Computed values

When an O vacancy near the interface of SiO2 on Si(110) (2.6 Å into the amorphous SiO2 from interface 2, at a site bonded to 2 Si) is calculated with hybrid DFT (HSE06) (remark: one site in one model; the carrier is trapped on other atoms nearby; its rebonding leaves an atom further out short of a bond), the shortest Si···Si separation across the vacancy, charge state +1 is 4.95 Å and the maximum on-site spin moment from Hirshfeld partitioning, on Si, charge state +1 is 0.53 μ_B.